Simulation summary

An O atom (bonded to 1 Si at 1.64 Å and 2 Hf at 2.15 to 2.27 Å; 2.6 Å from the defect's centre; 0.2 Å into the amorphous SiO2 from the interface) at interstitial H (charge -1; 0.5 Å into the amorphous SiO2 from the interface) in a stack of all-amorphous Hf0.5Zr0.5O2-on-SiO2 stack was studied in HSE06 (remark: one small model of the interface; includes a wider rearrangement of the stack), where its ground-state O partial charge from intrinsic atomic orbitals equals -0.87 e.
Within HSE06, an O atom (bonded to 2 Si at 1.61 to 1.66 Å with an angle of 135°; 3.6 Å from the defect's centre; 0.5 Å into the Si from the interface) at a Si dangling bond (backed by three Si, a model of the Pb1 centre) with Sb in place of the Si (charge 0; 0.3 Å into the Si from the interface) in a stack of Si(001)–SiO2 interface (remark: one small model of the interface) is found to have a ground-state O partial charge from intrinsic atomic orbitals of -0.90 e.
Within HSE06, an O atom (bonded to 1 H at 1.00 Å, 1 Ga at 1.81 Å and 1 In at 2.16 Å; bonded to the added H; 3.6 Å into the amorphous InGa3Zn2O8 from the interface) at N on O's site with added H (charge 0; 4.9 Å into the amorphous InGa3Zn2O8 from the interface) in a stack of amorphous HfO2 on amorphous InGa3Zn2O8 (remark: one small model of the interface; includes a wider rearrangement of the stack) is found to have a ground-state O partial charge from intrinsic atomic orbitals of -0.78 e.
An O atom (bonded to 1 P at 1.60 Å and 1 Ge at 1.75 Å with an angle of 141°; bonded to the added P; 3.5 Å into the amorphous GeO2 from the interface) at a Ge dangling bond (backed by three O) with P in place of the Ge (charge 0; 5.1 Å into the amorphous GeO2 from the interface) in a stack of nitrided GeO2/Ge(001) was studied in HSE06 (remark: one small model of the interface), where its ground-state O partial charge from intrinsic atomic orbitals equals -0.83 e.
An O atom (bonded to 3 Zn at 1.92 to 2.09 Å and 1 In at 2.10 Å; 2.9 Å from the defect's centre; 0.2 Å into the amorphous InGaZnO4 from the interface) at an O vacancy with added F (charge +1; 0.9 Å into the amorphous InGaZnO4 from the interface) in a stack of amorphous HfO2 on amorphous InGaZnO4 was studied in HSE06 (remark: one small model of the interface; includes a wider rearrangement of the stack), where its ground-state O partial charge from intrinsic atomic orbitals equals -1.21 e.
Within HSE06, an O atom (bonded to 1 H at 0.99 Å, 1 Al at 1.99 Å, 1 Zn at 2.07 Å and 1 In at 2.39 Å; bonded to the added H; 0.7 Å into the amorphous In3GaZn2O8 from the interface) at an In vacancy with added 2 H (charge +1; 1.5 Å into the amorphous In3GaZn2O8 from the interface) in a stack of amorphous Al2O3 on amorphous In3GaZn2O8 (remark: one small model of the interface; includes a wider rearrangement of the stack) is found to have a ground-state O partial charge from intrinsic atomic orbitals of -0.87 e.